Simulation summary

We ran HSE06 on r²SCAN geometries on interstitial Zn at the Ga core of the 90° Shockley partial in GaAs [F-43m] (Burgers vector 1/6⟨112⟩, line along ⟨110⟩, glide plane (111), core structure: glide set, with the double-period reconstruction, one defect per 16.0 Å of line) (remark: not checked against measurements) and found that its most stable charge state at the dislocation core with the Fermi level at mid-gap is 2 e, its equilibrium charge state q in the bulk for EF = E_VBM + Eg/2 is 2 e and its +2/0 charge-state transition energy in the bulk crystal, away from the dislocation, referenced to the bulk valence band edge is 0.78 eV. We ran HSE06 on r²SCAN geometries on Ge substituting for Si at the 90° Shockley partial in silicon [No. 227] (Burgers vector 1/6⟨112⟩, line along ⟨110⟩, glide plane (111), core structure: glide set, with the double-period reconstruction, one defect per 15.4 Å of line) (remark: not checked against measurements) and found that its most stable charge state at the dislocation core with the Fermi level at mid-gap is 0.00 e and its equilibrium charge state q in the bulk for EF = E_VBM + Eg/2 is 0.00 e. When Cr on Ga's site at the threading mixed (a+c) dislocation in GaN [P63mc] (Burgers vector 1/3⟨11-23⟩, line along [0001], glide plane (1-100), lowest core structure found, one defect per 10.4 Å of line) is calculated with HSE06 on r²SCAN geometries (remark: not checked against measurements), the most stable charge state at the dislocation core with the Fermi level at mid-gap is 0.00 e, the equilibrium charge state q in the bulk for EF = E_VBM + Eg/2 is 1 e, the ε(+3/+2) − E_VBM,bulk at the core is 1.09 eV, the ε(+2/0) − E_VBM,bulk at the core is 1.53 eV, the ε(0/-1) − E_VBM,bulk at the core is 2.62 eV and the +1/0 charge-state transition energy in the bulk crystal, away from the dislocation, referenced to the bulk valence band edge is 2.01 eV. When vacancy on the Si sublattice at the C core of the 90° Shockley partial in the basal plane of silicon carbide [No. 186] (4H polytype, Burgers vector 1/3⟨1-100⟩, line along ⟨11-20⟩, glide plane (0001), core structure: glide set, with the double-period reconstruction, one defect per 12.3 Å of line) is calculated with HSE06 on r²SCAN geometries (remark: not checked against measurements; a neighbour fills the vacancy at the core or in the bulk), the most stable charge state at the dislocation core with the Fermi level at mid-gap is 0.00 e, the equilibrium charge state q in the bulk for EF = E_VBM + Eg/2 is 1 e, the ε(+2/+1) − E_VBM,bulk at the core is 1.27 eV, the ε(+1/0) − E_VBM,bulk at the core is 1.49 eV, the ε(0/-1) − E_VBM,bulk at the core is 1.98 eV and the ε(-1/-2) − E_VBM,bulk at the core is 2.47 eV.